When orthorhombic PbZnO$_{2}$ (Pbca, #61) (temperature: 300) is calculated with DFT-r2SCAN, the r2SCAN-BTE orientationally averaged lattice thermal conductivity at 300 K in the isotopically pure limit is 0.92 W/(m·K), the Γ$_{4ph}$/Γ$_{total}$ of heat-carrying phonons at 300 K (r2SCAN, BTE) is 24.1 % and the phonon mean free path at which the normalized cumulative κ$_{L}$ reaches 0.5 (BTE with r2SCAN, T = 300 K) is 16.8 nm.